SevenNet-l3i5 (machine-learned potential) run on In3BP2Sb2 (Pm) finished: min. optical phonon freq. at Γ (imag. as negative) = 10.59 cm-1
Stillinger-Weber (force field) run on Zn₃HgCdTe₅ (No. 160) finished: min. optical phonon freq. at Γ (imag. as negative) = 27.10 cm-1